Calculations on Tl2FeCrF6 [I4/mmm] with DFT-HSE06 yield a maximum absolute site-projected moment within Fe spheres of 3.43 μ_B and a maximum absolute site-projected moment within Cr spheres of 3.13 μ_B.

With DFT-r2SCAN, we obtain for Y2IrB6 [Pbam] a L* of 71, a CIE a* of 0.00, a b* value of 2 and a C*ab of 2.

With DFT-r2SCAN, we obtain for BaGaB4O8(OH)·H2O [P-1] an energy separation ΔE to the next valence band of 0.01 eV.

With r2SCAN+U shifted to the HSE06 gap, we obtain for Ni(SeO3)2 [P21/c] a n (λ = 589 nm, E at 24° to c) of 2.60, a n (E ∥ b, λ = 589 nm) of 2.62 and a real part of the refractive index at 589 nm with the electric field 11° off the a axis of 2.87.

Calculations on CrO2 [Pnma] with r2SCAN+U yield a partial DOS of Cr 3d states at EF per eV and Cr atom of 0.20 and a partial DOS of O 2p states at EF per eV and O atom of 0.10.

With DFT-r2SCAN, we obtain for NiRh4Ga3 [R-3m] an E_form of -0.59 eV/atom.

With DFT-r2SCAN, we obtain for La2Ni3PtSb4 [P-4m2] a La 5d PDOS per atom integrated over occupied states of 2.3, a La 5d-band center vs. EF (occupied states) of -2.82 eV, a La 4f PDOS per atom integrated over occupied states of 0.2, a La 4f-band center vs. EF (occupied states) of -1.82 eV, a Ni 3d PDOS per atom integrated over occupied states of 9.0 and a Ni 3d-band center vs. EF (occupied states) of -1.94 eV.

Calculations on TaNi2Se3 [P21/m] with DFT-HSE06 yield a maximum absolute site-projected moment within Ni spheres of 0.85 μ_B.

Calculations on CsBiCuTe3 [P21/m] with r2SCAN+rVV10 yield an E_form of -0.47 eV/atom.

With r2SCAN shifted to the HSE06 gap, we obtain for K2PuO4(O2) [C2/m] a calculated onset–gap separation (E_onset − E_gap) of 0.35 eV, a direct absorption onset at α = 10 μm⁻¹ of 4.34 eV, a direct absorption coefficient at 589 nm of 0.00 per μm and an ideal solar cell efficiency for a 0.5 μm thick absorber with direct absorption only of 4.6 %.

With DFT-r2SCAN, we obtain for CaMgGa4 [Immm] a partial DOS of Ca 3d states at EF per eV and Ca atom of 0.33, a partial DOS of Ga 4s states at EF per eV and Ga atom of 0.053 and a partial DOS of Ga 4p states at EF per eV and Ga atom of 0.23.

Calculations on HoAuSn [P63mc] with DFT-r2SCAN yield a partial DOS of Ho 5d states at EF per eV and Ho atom of 0.20, a partial DOS of Au 5d states at EF per eV and Au atom of 0.034, a partial DOS of Sn 5s states at EF per eV and Sn atom of 0.004 and a partial DOS of Sn 5p states at EF per eV and Sn atom of 0.069.